gas-phase dissociation GeHMe2Cl⁻ → GeMe2Cl⁻ + H
functional: ωB97M-V//ωB97X-D3(BJ)
remark: not checked against measurements; the ion is at best metastable; a dipole-bound anion wouldn't show in this basis
dissociation energy D_0: 1.29 eV

gas-phase dissociative electron attachment e⁻ + AlMe(NiPr2) → AlMe + NiPr2⁻
functional: PBE0-D3(BJ)//ωB97X-D3(BJ)
remark: not checked against measurements
thermodynamic threshold (T = 0 K): 1.71 eV

surface reaction H2O(ads) → OH(ads) + H(ads) on Al/Ni-terminated NiAl(110) initially covered with 10.7 O adatoms per nm², 0.94 nm² of surface per periodic cell
functional: harmonic transition-state theory on r2SCAN+rVV10//rev-vdW-DF2
remark: the same calculation in rev-vdW-DF2 missed its lab check on clean surfaces' barriers; the surface itself rearranges; the barrier may be too high, as the path starts above the reactants' lowest state
log10(k1/s⁻¹), forward step, T = 200 °C: 3.6
log10(k1/s⁻¹), forward step, T = 300 °C: 5.2
log10(k1/s⁻¹), forward step, T = 400 °C: 6.4

CHCO* → CH* + CO* on Ir(211)
functional: rev-vdW-DF2
dTS(C–C) of the breaking bond: 1.61 angstrom
magnitude of the TS imaginary frequency with the slab atoms held fixed: 379 cm^-1
q_Bader(ads) at the TS: -0.38 e
zero-point vibrational energy correction to the forward reaction barrier: -0.05 eV

amorphous Al2O3 film surface with an areal OH density of 7.2/nm², WCl5 adsorbed on a full inhibitor layer of (dimethylamino)trimethylsilane (bound by SiMe3(NMe2) + H* → SiC3H9* + C2H7N; 2.7 per nm²), cell footprint 1.11 nm²
functional: optB88-vdW//r2SCAN+rVV10
remark: not checked against measurements; one patch of a glass that a learned potential made; the slab has a lower form
molecular E_ads, negative for exothermic adsorption: -0.88 eV

a-InGaZnO (In:Ga:Zn = 2:1:1), O atom (bonded to 2 In and 1 Zn; 3.33 Å from the defect) at an O vacancy holding one H (charge +1; as H on metal; the missing O was bonded to 1 In, 1 Ga and 2 Zn; nearest metals In at 1.9 Å, Zn at 2.0 Å, Zn at 2.1 Å, Ga at 2.2 Å and Ga at 3.6 Å)
functional: r²SCAN
remark: not checked against measurements; a learned potential made the glass; without the cell's charged background, about 0.2 eV higher per unit of positive charge; with the core hole its sign may differ
initial-state contribution to the O 1s binding energy shift from the average over O atoms in the defect-free film: -0.48 eV
defect-induced initial-state shift in the O 1s binding energy of the same atom: -0.01 eV

overlayer of NO on Si-terminated HfSi(210) (b < c < a setting), 1.07 nm² of surface per periodic cell
functional: optB88-vdW//rev-vdW-DF2
remark: not checked against measurements
ΔE_ads per adsorbate (mean, 0.9 nm^-2, negative = exothermic): -3.39 eV
ΔE_ads per adsorbate (mean, 3.7 nm^-2, negative = exothermic): -3.29 eV
ΔE_ads per adsorbate (mean, 5.6 nm^-2, negative = exothermic): -3.00 eV

H interstitial defect in amorphous In2O3, realization no. 5 of the 180-atom cell
functional: HSE
remark: a learned potential made the glass; not checked against measurements; the RPA puts such levels lower in energy
(+1/-1) transition level below the conduction band minimum (most stable site for each charge state, hydride only for charge -1): -1.39 eV
E_CBM − ε(+1/-1), each charge state in its own ground-state site: -1.00 eV

the gas-phase dissociative electron attachment e⁻ + α-terpinene → C7H9 (SMILES CC1=CC=[C]CC1) + iPr⁻, parent molecule: 1-isopropyl-4-methyl-1,3-cyclohexadiene
functional: CCSD(T)//ωB97X-D3(BJ)
remark: not checked against measurements
thermodynamic threshold (T = 0 K): 4.51 eV

*CH3CCH2 → *CH3CCH + *H on theta-CuAl2(001) (Al-terminated)
functional: optB88-vdW//rev-vdW-DF2
remark: the same calculation in rev-vdW-DF2 missed its lab check
activation energy from the adsorbed reactant: 1.08 eV

one added water molecule (whole or as two hydroxyls) in amorphous In-Zn oxide (In:Zn = 1:5), at a site beside a void where it rests at charge 0 as two hydroxyls, with O bonded to Zn at 2.05 Å, Zn at 2.06 Å, Zn at 2.21 Å, and O bonded to Zn at 1.95 Å, Zn at 2.01 Å, Zn at 2.05 Å, Fermi level at the conduction band minimum, against water vapour
functional: DD-PBE0
remark: a learned potential made the glass; not checked against measurements, and a related check on crystals missed; without dispersion; one site in one model; includes a lasting rearrangement of the glass
formation energy in charge state 0: -0.04 eV

Al-doped polar orthorhombic Hf0.5Zr0.5O2 (Pca2₁) with Al on 6.25% of cation sites and charge-compensating vacancies on 1.56% of O sites, biaxially strained (-1%) (001) film, single Hf15Zr15Al2O63 SQS, coherent polarization reversal, O-crossing path through Pbcm (cation planes traversed)
functional: r2SCAN+rVV10
remark: this method missed its lab check; real films switch at far lower fields
homogeneous-switching coercive field from the path's steepest slope, forward: 17.4 MV/cm
intrinsic coercive field for backward switching, from the steepest slope of the energy path: 13.8 MV/cm

surface reaction N(CH3)2* + O* ⟶ CH3NCH2* + OH* on the Cu(111) slab
functional: harmonic transition-state theory on RPBE//rev-vdW-DF2
log10(kf/s⁻¹) at 200 °C, per site at unit coverages: 7.2
log10(kf/s⁻¹) at 300 °C, per site at unit coverages: 8.3
log10(kf/s⁻¹) at 400 °C, per site at unit coverages: 9.1
log10 of the reverse rate constant in s⁻¹ at 300 °C, per site at unit coverages: 2.2

excess Na atom in non-crystalline TiO2, net charge +1, mean of the cells
functional: RPA on r2SCAN's orbitals
remark: not checked against measurements; a learned potential made the glass; from 1 of 3 cells
Em − Em(r2SCAN) for migration 10 Å from the lowest site: 0.00 eV

Si0.5Ge0.5(100) (2×1) reconstruction with one H on each atom of the dimers, etch step (*Ge)Ge(OH)3 + H2O(g) → *GeH + Ge(OH)4(g) (H2O breaking the last Ge-Ge back bond; once the site has reacted with 2 H2O), simulation cell with a 1.22 nm² cross-section parallel to the surface
functional: HSE06-D3(BJ)//r2SCAN+rVV10
remark: r2SCAN+rVV10 missed its lab check on barriers; one random arrangement of the alloy
ΔE‡ relative to the adsorbed state: 1.65 eV
transition-state energy relative to the separated reactants: 1.21 eV
reverse activation energy from the adsorbed products: 1.38 eV

amorphous Si3N4 with 4.3 NH2 and 4.3 NH per nm², carrying the product of Mo(cht)(CO)3 → Mo(cht)(CO)2* + CO, H2 adsorbed, 1.16 nm² cell, gas at 10 Pa
functional: transition-state theory on optB88-vdW//r2SCAN+rVV10
remark: not checked against measurements; one patch of a glass that a learned potential made; the slab has a lower form
common logarithm of the fraction of sites occupied by the intact molecule at equilibrium at 250 °C, disregarding reactions: -7.7

elemental silicon, cobalt–germanium complex (Co(i)–Ge(Si)), charge +1, spin 1, about C2v symmetry, nucleus: Ge with 4 Si at 2.39 to 2.43 Å and 1 Co at 2.77 Å, part of the defect, 2.77 Å from the atom with the most spin
functional: DD-PBE0 on HSE06 geometries
Voronoi spin population of the atom: 0.000 electrons

wurtzite Al0.75Sc0.25N with La on 16.7% of the cation sites, (0001) film at -1% biaxial strain, one quasi-random Al28Sc12La8N48 cell
functional: r2SCAN+rVV10
effective coordination number of N: 3.4
average length of bonds to N: 1.964 angstrom

O-vacancy defect near the interface of an amorphous SiO2 film on amorphous InGaZnO4 (model #2), 5.4 Å into the amorphous SiO2 from interface 1, total charge 0, reaction: Si-Si + NH3 → Si-NH2 + H-Si
functional: HISS
remark: one path at one site in one model; not checked against measurements
initial-state energy relative to the isolated neutral site and gas-phase NH3: -0.30 eV
energy of the transition state with respect to the neutral site plus free NH3: 2.51 eV
final-state energy relative to the isolated neutral site and gas-phase NH3: 0.30 eV

a-Si:H supercell of composition H12Si108 (hydrogen atomic fraction 10%), reaction Si-H + HF → Si-F + H2 of one molecule with one Si-H bond, at one 1.49 Å bond picked for a low transition state, with the attacked Si bonded to H at 1.49, H at 1.49, Si at 2.30 and Si at 2.30 Å, and the leaving H to Si at 1.49 Å, the 1st of 2 such
functional: transition-state theory on r2SCAN+rVV10
remark: not checked against measurements; a learned potential made the glass; other bonds change too; some cells of the glass have a lower form; the highest of 2 saddles; no tunnelling or back reaction
log10 per-bond rate (s⁻¹, equilibrated with 1 bar of gas, 400 °C): -1.1
log10 per-bond rate (s⁻¹, equilibrated with 1 bar of gas, 900 °C): 1.8

Rh(CH2CHCH2)3(g) + 9 NH3(g) → Rh(s) + 9 HCN(g) + (33/2) H2(g)
functional: CCSD(T) with measured sublimation enthalpies
ΔrH(298 K): 14.01 eV

gaseous Ti(MeCp)Br3, name: tribromo(methylcyclopentadienyl)titanium
functional: ωB97M-V//ωB97X-D3(BJ)
ΔE_relax (cation, neutral geometry → cation geometry): -0.32 eV
energy change of the anion on relaxation from the neutral geometry: -0.43 eV

Al2O3 on Al0.25Ga0.75N(0001), O atom (bonded to 3 Al at 1.76 to 1.86 Å; 3.2 Å from the defect's centre; 5.2 Å into the amorphous Al2O3 from the interface at the Ga face (0001) of Al0.25Ga0.75N) at an O vacancy (charge +2; 3.9 Å into the amorphous Al2O3 from the interface at the N face (000-1) of Al0.25Ga0.75N) in a stack
functional: r2SCAN ΔSCF on HSE06 geometries
remark: atoms' shifts narrowly missed their lab check; one small model of the interface; the glass has partly ordered; includes a wider rearrangement of the stack; atoms move off their sites
O 1s core-level shift with respect to the mean binding energy in the interior of a-Al2O3 without the defect: 1.15 eV

an O vacancy near the interface of amorphous HfO2 on amorphous InGaZn4O7, 0.9 Å into the amorphous InGaZn4O7 from interface 2
functional: TASK
remark: one site in one model; shallow levels aren't counted; a nearby site is lower; a lower state of another sort isn't counted; a lower structure may be missing
thermodynamically stable charge state with EF at the valence band maximum of amorphous InGaZn4O7: 2 e
defect charge state with the Fermi level at the conduction band edge of amorphous InGaZn4O7: 0.00 e